Calculated properties

crystal & space group & system & method & result & experimental value \\
\hline
chalcopyrite-type NaPN2 & - & - & r²SCAN+rVV10 & calculated band gap 5.28 eV & - \\
monoclinic Li2NiFe3F12 & P2 & - & r²SCAN+U & volume 11.0 Å³ per atom & - \\
orthorhombic LiCl·H2O & Cmcm & - & r²SCAN+rVV10 & density 1.86 g/cm³; energy above competing phases -24 meV/atom; cohesive energy 3.61 eV/atom & LiCl(H2O) (tetragonal): density = 1.73 g/cm³ \\
LiNi2ScO4 & Cmmm & - & r²SCAN+U & calculated least direct gap 3.63 eV & - \\
orthorhombic TlGeI3 & Pnma & - & HSE06 & calculated band gap 2.47 eV & - \\
rhombohedral NaTmTe2 & R-3m & - & r²SCAN & volume 30.9 Å³ per atom & - \\
rhombohedral AgCoF3 & R-3c & start: r²SCAN & spin-polarised G0W0 from r²SCAN (with PBEsol+U's spin-orbit coupling added) & band gap by G0W0 from r2SCAN with spin-orbit coupling 3.25 eV; splitting of the conduction edge between the spins by G0W0 from r2SCAN with spin-orbit coupling 0.00 eV; margin from the conduction edge up to the lowest empty d level by G0W0 from r2SCAN with spin-orbit coupling 2.28 eV & - \\
triclinic Al5CrO8(OH)2 & P1 & - & r²SCAN+U & formation energy -2.86 eV per atom & - \\